First-principles data

1. nickel(II) tungstate (P2/c), (110) surface plane, 3.5 Å thick layer: PBEsol (remark: not the ground state) electron affinity 6.34 eV
2. PbBi$_2$S$_4$ (R-3m), two-dimensional (2D) nanosheet, layer number N = 1: rVV10 electron affinity 5.48 eV
3. Cs$_2$SiH$_6$ (P-3m1), (11-20) surface plane, 5.7 Å thick layer: HSE06 electron affinity 1.47 eV
4. potassium trifluorostannate(II) (R-3), (10-11) surface plane, 16.0 Å thick layer: HSE06 electron affinity 1.05 eV
5. TaGaOCl4, sheet: HSE06 electron affinity 4.73 eV
6. Li$_4$OBr$_2$ (I4/mmm), (100) surface plane, 3.9 Å thick layer: HSE12s electron affinity 1.62 eV
7. BiTeS (C2/m), (001) surface plane, 16.9 Å thick layer: HSE06 electron affinity 3.97 eV
8. K$_4$BeP$_2$ (R-3m), (11-20) surface plane, 8.3 Å thick layer: WC electron affinity 2.62 eV